| compound | space group | case | theory | remark | result |
|---|---|---|---|---|---|
| Li₅TaO₅ | C2/m | Li on the Ta site | r²SCAN with HSE06 band edges | further charges may be stable | unpaired electrons (charge -2) 2; unpaired electrons (charge -3) 1; unpaired electrons (charge -4) 0.00 |
| BaSnF₆ | R3̄ | K incorporated on the Ba sublattice, defect formation energy minimized over growth conditions | r²SCAN with HSE06 band edges | further charges may be stable | formation energy with Fermi level at valence band top (charge +1) 1.90 eV; formation energy with Fermi level at valence band top (charge 0) 1.14 eV; formation energy with Fermi level at valence band top (charge -1) 3.40 eV |
| Sr2Sc2(B2O5)(BO3)2 | P-1 | (010) surface, ending in O over SrO | r2SCAN meta-GGA | - | outer atoms move out from slab middle (O) -0.26 Å |
| zinc blende Si₀.₅Ge₀.₅ | - | Ge vacancy, chemically ordered alloy | r2SCAN meta-GGA | v_Ge(0) can rearrange into a lower defect; v_Ge(-1) can rearrange into a lower defect | transition level above valence band (0/-1) 0.34 eV |